DFT results

| Formula | Space group | Case | Theory | Result |
|---|---|---|---|---|
| Al2BiLaO6 | P42/mcm, No. 132 | +1.5% uniaxial strain along [100], other dimensions held | DFT (PBEsol) | ⟨dNN⟩ 2.022 Å; smallest first-neighbour distance of aluminum 1.904 Å; distance from aluminum to the furthest atom in its first coordination sphere 1.920 Å |
| CoNiRu2Si8 | Cm, No. 8 | -3% uniaxial strain along [001], other dimensions held | r2SCAN meta-GGA | ⟨dNN⟩ 2.274 Å; smallest first-neighbour distance of nickel 2.251 Å; distance from nickel to the furthest atom in its first coordination sphere 2.368 Å |
| Al4SSe3 | P3m1, No. 156 | +2.4% biaxial strain in the (0001) plane, other dimensions held | r2SCAN+D3(BJ) | ⟨dNN⟩ 2.435 Å; smallest first-neighbour distance of aluminum 2.374 Å; distance from aluminum to the furthest atom in its first coordination sphere 2.574 Å |
| Ge3O8Zr | Cmmm, No. 65 | on the lattice of ZrTi3O8 | DFT (PBE) | ⟨dNN⟩ 1.962 Å; average distance from the Ge site to its 6 nearest neighbors 1.979 Å |
| molybdenum diphosphide | C2/m, No. 12 | +3% biaxial strain in the (001) plane, other dimensions held | DFT (PBE) | ⟨dNN⟩ 2.448 Å; smallest first-neighbour distance of phosphorus 2.272 Å; distance from phosphorus to the furthest atom in its first coordination sphere 2.811 Å |
| BiInSeTe2 | - | sheet | DFT (PBE) | ⟨dNN⟩ 2.979 Å; thickness excluding van der Waals radii 6.954 Å; lattice parameter a 4.274 Å; average distance from the In site to its 6 nearest neighbors 2.961 Å |
| MoO6W | - | isolated sheet, +0.75% biaxial strain in its plane | DFT (PBE) | ⟨dNN⟩ 1.809 Å; thickness excluding van der Waals radii 6.429 Å; smallest first-neighbour distance of molybdenum 1.673 Å; distance from molybdenum to the furthest atom in its first coordination sphere 1.673 Å |
| NbO4V | Cmmm, No. 65 | on the lattice of TaNbO4 | DFT (PBEsol) | ⟨dNN⟩ 2.001 Å; average distance from the V site to its 6 nearest neighbors 2.025 Å |
| C4SiW3 | P-43m, No. 215 | on the lattice of Sn3SiC4 | DFT (PBEsol) | ⟨dNN⟩ 2.065 Å; average distance from the W site to its 4 nearest neighbors 2.129 Å |
| ZnCl2 | - | sheet | r2SCAN meta-GGA | ⟨dNN⟩ 2.463 Å; thickness excluding van der Waals radii 2.729 Å; lattice parameter a 3.551 Å; average distance from the Zn site to its 6 nearest neighbors 2.463 Å |
| 10H-zinc monosulfide | - | +3% biaxial strain in the (10-10) plane, other dimensions held | DFT (PBE) | ⟨dNN⟩ 2.390 Å; smallest first-neighbour distance of zinc 2.389 Å; distance from zinc to the furthest atom in its first coordination sphere 2.421 Å |
| AlBr2Cl2Cu | Cm, No. 8 | +2% uniaxial strain along [010], other dimensions held | PBE+D3(BJ) | ⟨dNN⟩ 2.384 Å; smallest first-neighbour distance of chlorine 2.249 Å; distance from chlorine to the furthest atom in its first coordination sphere 2.389 Å |
| zinc thioindate | I41/amd, No. 141 | on the lattice of ZnMn2S4 | DFT (PBEsol) | ⟨dNN⟩ 2.185 Å; average distance from the In site to its 6 nearest neighbors 2.402 Å |
| InN6Sc5 | Cmmm, No. 65 | -3% biaxial strain in the (001) plane, other dimensions held | DFT (PBEsol) | ⟨dNN⟩ 2.155 Å; smallest first-neighbour distance of scandium 2.114 Å; distance from scandium to the furthest atom in its first coordination sphere 2.249 Å |
| Bi2FeNi | Cmmm, No. 65 | +2.4% uniaxial strain along [100], other dimensions held | DFT (PBEsol) | ⟨dNN⟩ 2.742 Å; smallest first-neighbour distance of nickel 2.728 Å; distance from nickel to the furthest atom in its first coordination sphere 2.808 Å |
| PbGeC2 | P-4m2 | +2% uniaxial strain along [110], other dimensions held | DFT (PBEsol) | ⟨dNN⟩ 2.090 Å; smallest first-neighbour distance of lead 2.258 Å; distance from lead to the furthest atom in its first coordination sphere 2.258 Å |
| MoP4TaV2 | P-6m2, No. 187 | -3% biaxial strain in the (0001) plane, other dimensions held | DFT (PBE) | ⟨dNN⟩ 2.382 Å; smallest first-neighbour distance of molybdenum 2.425 Å; distance from molybdenum to the furthest atom in its first coordination sphere 2.427 Å |
| BrClCo | - | isolated sheet | DFT (PBEsol) | ⟨dNN⟩ 2.437 Å; thickness excluding van der Waals radii 2.754 Å; lattice parameter a 3.523 Å; average distance from the Co site to its 6 nearest neighbors 2.458 Å |
| Mo2NbP4Ta | P3m1, No. 156 | +3.6% shear strain between [1-100] and [0001] | DFT (PBE) | ⟨dNN⟩ 2.455 Å; smallest first-neighbour distance of molybdenum 2.421 Å; distance from molybdenum to the furthest atom in its first coordination sphere 2.525 Å |
| HfSi4Zr | P2/c, No. 13 | on the lattice of HfTiSi4 | DFT (PBEsol) | ⟨dNN⟩ 2.566 Å; average distance from the Zr site to its 10 nearest neighbors 2.731 Å |
| Au3PS3 | R3c, No. 161 | on the lattice of Ag3PS3 | r2SCAN meta-GGA | ⟨dNN⟩ 2.225 Å; average distance from the Au site to its 3 nearest neighbors 2.627 Å |
| AlW | Cmmm, No. 65 | on the lattice of TiW | DFT (PBEsol) | ⟨dNN⟩ 2.712 Å; average distance from the Al site to its 8 nearest neighbors 2.729 Å |
| tungsten(IV) sulfide | P63/mmc, No. 194 | -3% biaxial strain in the (0001) plane, other dimensions held | PBE+D3(BJ) | ⟨dNN⟩ 2.389 Å; smallest first-neighbour distance of sulfur 2.389 Å; distance from sulfur to the furthest atom in its first coordination sphere 2.389 Å |
| In2Al2PAs3 | R3m | on the lattice of In2Ga2PAs3 | DFT-LDA | ⟨dNN⟩ 2.465 Å; average distance from the Al site to its 4 nearest neighbors 2.451 Å |